{"compound": "tetragonal YRhAu2 (100) surface", "space_group": "I4/mmm", "system": "6.0 Å film", "method": "DFT (r2SCAN)", "work function [eV]": 4.23}
{"compound": "LaPt2Ge", "space_group": "Pnma", "system": "(100) surface, 7.6 Å film", "method": "HISS", "work function [eV]": 4.61}
{"compound": "Fe3Ir8", "system": "(100) film, about 8 Å thick ({510} on the underlying cubic axes)", "method": "hybrid DFT (HSE06)", "remark": "doubtful", "work function [eV]": 4.94}
{"compound": "tetragonal EuRh2Ge2 (100) surface", "space_group": "I4/mmm", "system": "8.2 Å film", "method": "DFT-PBEsol", "work function [eV]": 4.06}
{"compound": "Hf2TiSe2Te4", "system": "neutral Ti on the Te site (next to 3 Hf) in a sheet, 27-atom cell", "method": "v2-sregTM", "remark": "doubtful", "work function [eV]": 4.41}
{"compound": "UPtIn", "space_group": "P-62m", "system": "(10-10) surface, 18.9 Å film", "method": "DFT-PBEsol", "work function [eV]": 3.35}
{"compound": "Ca3CuN2O", "space_group": "P4/mmm", "system": "(110) surface, 12.3 Å film", "method": "DFT-PBEsol", "work function [eV]": 3.38}
{"compound": "Ag5Cu", "space_group": "P-3m1", "system": "(10-10) surface, 12.3 Å film", "method": "hybrid DFT (HSE06)", "work function [eV]": 4.14}
{"compound": "cubic Ti3Ga (111) surface", "space_group": "Pm-3m", "system": "11.5 Å film", "method": "DFT (r2SCAN)", "work function [eV]": 4.28}
{"compound": "orthorhombic Ti5NbAl6 (001) surface", "space_group": "Immm", "system": "17.8 Å film", "method": "DFT (r2SCAN)", "work function [eV]": 4.04}
{"compound": "Sr2CaMg3", "system": "(110) film, about 9 Å thick (on the ordered crystal's own axes), with Y for the outermost Ca", "method": "EV93", "work function [eV]": 2.80}
{"compound": "tetragonal MgLaGa2Al (100) surface", "space_group": "I-4m2", "system": "10.8 Å film", "method": "DFT (r2SCAN)", "work function [eV]": 3.91}
{"compound": "trigonal PdNi2InSb (11-20) surface", "space_group": "P3m1", "system": "6.3 Å film", "method": "DFT (r2SCAN)", "work function [eV]": 4.56}
{"compound": "SrCo2Ga2", "space_group": "P4/nmm", "system": "(100) surface, 8.3 Å film", "method": "DFT-PBEsol", "work function [eV]": 3.53}
{"compound": "Y5SnS4", "space_group": "I4/m", "system": "(001) surface, 11.2 Å film", "method": "DFT-PBEsol", "work function [eV]": 3.11}
{"compound": "Mg5Rh6Bi", "system": "(010) film, about 13 Å thick ({110} on the underlying cubic axes), with Cd for the outermost Mg", "method": "MGGAC", "work function [eV]": 4.55}